First-principles data

Compound & Case & Functional & Remark & Binding energy offset of the hafnium 4f7/2 photoemission peak from the substrate's own peak [eV] \\
\hline
bare monoclinic HfO2(001) & surface Hf atom (bonded to 4 O, and to N of the adsorbate; 0.7 Å below the adsorbate-free surface's top heavy atom) beside intact adsorbed SiMe2(NMe2)2, coverage 0.95 per nm² & HSE06 ΔSCF on r2SCAN+rVV10 geometries & its lab check passed, but had no case like this; the surface is metastable, as it has a lower form; a bond of the surface opens; less sure for a transition metal in a compound & 0.16 \\